Computed values

DFT-PBEsol gives Sn2Mg5SrO (Cm, monoclinic) a volume per atom of 21.2 Å³ per atom.
DFT-r2SCAN predicts that chalcopyrite SnMgAs2 has a volume per atom of 27.6 Å³ per atom.
PBEsol+U gives plutonium oxyfluoride (PuOF) (P4/nmm, tetragonal) a volume per atom of 15.0 Å³ per atom.
r2SCAN+D3(BJ)-ATM gives TiRb2Cl4Br2 (I4/mmm, tetragonal) a volume per atom of 28.7 Å³ per atom.
DFT-PBEsol predicts that ZrTi3Cu2Au6 (I4mm) has a volume per atom of 16.1 Å³ per atom.
PET-OMat-S (machine-learned potential) gives HfTiNb2Ge2 (I4mm) a volume per atom of 17.9 Å³ per atom.
PET-MAD-S 1.6 (machine-learned potential) predicts that Mo6Ta (R-3m, rhombohedral) has a volume per atom of 16.0 Å³ per atom.
r2SCAN+D3(BJ) predicts that CsTiO6I (P312) has a volume per atom of 17.3 Å³ per atom.
r2SCAN+D3(BJ)-ATM predicts that V2NbC (Cmcm, orthorhombic) has a volume per atom of 11.8 Å³ per atom.
CAM-B3LYP gives ordered InAs0.25P0.25Sb0.5 (I-4, tetragonal) a volume per atom of 30.5 Å³ per atom.
DFT-PBEsol predicts that KNa2NiO2 (I4/mmm) has a volume per atom of 16.1 Å³ per atom.
DFT-HSE06 predicts that KAgReBr3Cl3 (P1) has a volume per atom of 32.3 Å³ per atom.